First-principles data

formula & symmetry & theory & result \\
\hline
Pt$_{2}$MgO$_{4}$ & No. 131 & r2SCAN meta-GGA & density 9.19 g/cm³; energy above competing phases 296 meV/atom; cohesive energy 4.51 eV/atom; states at Fermi level 0.51 per eV per atom \\
SnIn$_{6}$S$_{8}$ & No. 225 & r²SCAN+rVV10 & bulk modulus 68 GPa \\